First-principles data

DFT (r2SCAN) gives Ni2TaAl [Fm-3m] a mass that the first step takes up as Al of 4.1 %. DFT (r2SCAN) gives NbS (niobium monosulfide) [P-6m2, #187] a mass that the first step takes up as Al of 2.7 %. r²SCAN+rVV10 predicts that La2NBr [R-3m] has a mass that the first step takes up as Al of 2.4 %. DFT (r2SCAN) gives Nb₂PS [Imm2, #44] a mass that the first step takes up as Al of 2.2 %. DFT (r2SCAN) gives HfNb2S3 [P-62m] a mass that the first step takes up as Al of 1.8 %.